DFT-PBEsol predicts that the (11-20) surface of Rb4PtPdC4 (P-3m1) (8.0 Å film) has a conduction band minimum below the vacuum level of 1.8 eV.